We ran GGA-PBE on VTaTiB6 (P6mm, no. 183) and found that its ΔHf is -0.8 eV atom⁻¹.
When Ba2S3 (Immm, no. 71) is calculated with GGA-PBE, the ΔHf is -1.6 eV atom⁻¹.
When kagome metal potassium vanadium antimonide is calculated with r2SCAN+rVV10, the ΔHf is -0.3 eV atom⁻¹.
When BaPtIn4 (Cmcm) is calculated with r2SCAN meta-GGA, the ΔHf is -0.6 eV atom⁻¹.
When zinc metal (R-3m, no. 166) is calculated with r2SCAN meta-GGA, the ΔHf is 0.0 eV atom⁻¹.
When BiLuO2Cl2 (P4mm, no. 99) is calculated with r2SCAN meta-GGA, the ΔHf is -2.4 eV atom⁻¹.
When CrFe2O3F3 (P-1, no. 2) is calculated with r2SCAN+U, the ΔHf is -2.2 eV atom⁻¹.
When AuKI3 (C2/m, no. 12) is calculated with GGA-PBE, the ΔHf is -0.7 eV atom⁻¹.
We ran r2SCAN+rVV10 on MnNiAs (P4/nmm) and found that its ΔHf is -0.4 eV atom⁻¹.
We ran rev-vdW-DF2 on Au3KO2 (P-3m1, no. 164) and found that its ΔHf is -0.3 eV atom⁻¹.
We ran r2SCAN meta-GGA on Bi2Cd2Na (P-3m1, no. 164) and found that its ΔHf is -0.2 eV atom⁻¹.
When CoGdC2 (Amm2, no. 38) is calculated with r2SCAN+rVV10, the ΔHf is -0.4 eV atom⁻¹.
We ran r2SCAN meta-GGA on cadmium monouranate (R-3m, no. 166) and found that its ΔHf is -2.6 eV atom⁻¹.
We ran r2SCAN meta-GGA on Sr2TaMoO6 (P21/m) and found that its ΔHf is -3.0 eV atom⁻¹.
When PdTlCl3 (Pm-3m, no. 221) is calculated with r2SCAN+rVV10, the ΔHf is -0.9 eV atom⁻¹.
We ran r2SCAN meta-GGA on GdLiO2 (C2/m, no. 12) and found that its ΔHf is -3.1 eV atom⁻¹.
When Co2Mn2O8H3 (P1, no. 1) is calculated with r2SCAN+rVV10, the ΔHf is -1.5 eV atom⁻¹.
We ran r2SCAN+D4 on platinum tetrabromide (P2/c, no. 13) and found that its ΔHf is -0.3 eV atom⁻¹. In the lab, PtBr4 (Pbca) shows a formation enthalpy of -0.324 eV/atom (298 K).
When Pt3Yb2 (Cmce, no. 64) is calculated with r2SCAN meta-GGA, the ΔHf is -1.1 eV atom⁻¹.
When AgNbF6 (R-3) is calculated with r2SCAN meta-GGA, the ΔHf is -2.9 eV atom⁻¹.
We ran r2SCAN+rVV10 on potassium trichloronickelate(II) (P6_3/mmc, no. 194) and found that its ΔHf is -1.6 eV atom⁻¹.
We ran r2SCAN+U on RbVF4 (Cmcm) and found that its ΔHf is -3.2 eV atom⁻¹.
We ran r2SCAN meta-GGA on Hg3Au2S4 (Pban) and found that its ΔHf is -0.2 eV atom⁻¹.
When TlAlTe2 (I4/mcm) is calculated with HSE06 hybrid DFT, the ΔHf is -0.6 eV atom⁻¹.
We ran r2SCAN+rVV10 on Cs3BP2 (R-3m, no. 166) and found that its ΔHf is -0.6 eV atom⁻¹.
When NaLi2Bi (Fm-3m) is calculated with HSEsol, the ΔHf is -0.6 eV atom⁻¹.
We ran r2SCAN meta-GGA on LaNi8 (R-3m) and found that its ΔHf is 0.0 eV atom⁻¹.
We ran r2SCAN+rVV10 on Rb2MgTe2O6 (R-3m, no. 166) and found that its ΔHf is -1.8 eV atom⁻¹.
When SrNaSb (P-62m, no. 189) is calculated with BEEF-vdW, the ΔHf is -0.9 eV atom⁻¹.
When Mg3CaSe4 (P3m1, no. 156) is calculated with r2SCAN meta-GGA, the ΔHf is -1.6 eV atom⁻¹.
We ran r2SCAN meta-GGA on ZnPd3 (Pm-3m, no. 221) and found that its ΔHf is -0.3 eV atom⁻¹.
We ran r2SCAN meta-GGA on CrNiRh (Pmma) and found that its ΔHf is -0.1 eV atom⁻¹.